Crystal  Space group  Case  Method  Vacuum work function [eV]  experimental value
C11b niobium disilicide(102) surface  I4/mmm  -  r2SCAN meta-GGA  4.57  NbSi2 (P6222): work function = 4.18 eV (298 K)
Ca$_2$AlGeO$_6$(110) surface  Fm-3m  -  r2SCAN+rVV10  7.04  -
cubic Laves phase LuCo$_2$(210) surface  -  -  r2SCAN meta-GGA  3.37  -
Mg6Sn2Sb  P-3m1  (01-11) surface  r2SCAN meta-GGA  2.76  -
ZrPt$_3$(02-21) surface  R-3m  -  r2SCAN+rVV10  4.89  -
TiNiP(210) surface  Pnma  non-spin-polarized  r2SCAN meta-GGA  4.30  -
Hf$_6$CN$_5$(131) surface  C2/m  -  r2SCAN meta-GGA  2.23  -
Zr$_2$OsPtSb$_2$(101) surface  P2$_1$/m  -  r2SCAN meta-GGA  4.28  -
LiTi$_3$O$_4$(001) surface  C2/m  -  r2SCAN meta-GGA  1.48  -
Y$_2$CS(11-2) surface  C2/m  -  r2SCAN meta-GGA  2.68  -
Nb$_9$Ge$_2$Sb(12-32) surface  P-3c1  -  r2SCAN meta-GGA  3.79  -
HfTi5GaBiH2  No. 123  (112) slab  DFT (PBEsol)  4.26  -
NbC8  P6/mmm  (10-12) surface  DFT-LDA  4.70  -
CoGaAl$_2$(011) surface  Cmcm  -  r2SCAN meta-GGA  4.28  -
NiAs-type scandium monotelluride(10-11) surface  P6$_3$/mmc  -  DFT (PBEsol)  2.72  -
La$_5$Pb$_2$Ge$_2$(201) surface  Cmce  -  r2SCAN meta-GGA  3.31  -